Simulation summary

YScO3 [Pnma] by r2SCAN → Δa/a (%) per 1% ΔV/V 0.22, percent change in lattice parameter b per 1% change in volume 0.47, percent change in lattice parameter c per 1% change in volume 0.31
phenacite-type zinc germanate by r2SCAN → Δa/a (%) per 1% ΔV/V 0.37, percent change in lattice parameter c per 1% change in volume 0.25
perovskite YVO₃ [Pnma] by r2SCAN+U → Δa/a (%) per 1% ΔV/V 0.27, percent change in lattice parameter b per 1% change in volume 0.36, percent change in lattice parameter c per 1% change in volume 0.37
Sr2MnGe2O7 [P-421m] by r2SCAN+U → Δa/a (%) per 1% ΔV/V 0.32, percent change in lattice parameter c per 1% change in volume 0.37
copper barium tin sulfide (BaCu₂SnS₄) [P3₁21] by r2SCAN → Δa/a (%) per 1% ΔV/V 0.34, percent change in lattice parameter c per 1% change in volume 0.31
Zn2TeSe [R3m] by r2SCAN+rVV10 → Δa/a (%) per 1% ΔV/V 0.34, percent change in lattice parameter c per 1% change in volume 0.32
Ba₂LaNbO₆ [C2/m] by r2SCAN → Δa/a (%) per 1% ΔV/V 0.34, percent change in lattice parameter b per 1% change in volume 0.38, percent change in lattice parameter c per 1% change in volume 0.25
BaSr₃Ti₄O₁₂ [P4/mmm] by r2SCAN → Δa/a (%) per 1% ΔV/V 0.33, percent change in lattice parameter c per 1% change in volume 0.34
Cu2Sb-type MnAlGe [P4/nmm] by r2SCAN → Δa/a (%) per 1% ΔV/V 0.38, percent change in lattice parameter c per 1% change in volume 0.25
Bi2O3 [P-421c] by r2SCAN → Δa/a (%) per 1% ΔV/V 0.33, percent change in lattice parameter c per 1% change in volume 0.34
InSnF₃ [Cm] by r2SCAN+rVV10 → Δa/a (%) per 1% ΔV/V 0.40, percent change in lattice parameter b per 1% change in volume 0.31, percent change in lattice parameter c per 1% change in volume 0.15
K₅La₄Si₄O₁₆F [I4̄] by r2SCAN → Δa/a (%) per 1% ΔV/V 0.33, percent change in lattice parameter c per 1% change in volume 0.34
Mg4In2N [I41/amd] by r2SCAN → Δa/a (%) per 1% ΔV/V 0.32, percent change in lattice parameter c per 1% change in volume 0.36
D024 HfPd₃ by r2SCAN → Δa/a (%) per 1% ΔV/V 0.33, percent change in lattice parameter c per 1% change in volume 0.33
1T-platinum diselenide [P3̄m1] by r2SCAN+rVV10 → Δa/a (%) per 1% ΔV/V -0.06, percent change in lattice parameter c per 1% change in volume 1.12
chromium aluminum carbide MAX phase by r2SCAN → Δa/a (%) per 1% ΔV/V 0.30, percent change in lattice parameter c per 1% change in volume 0.31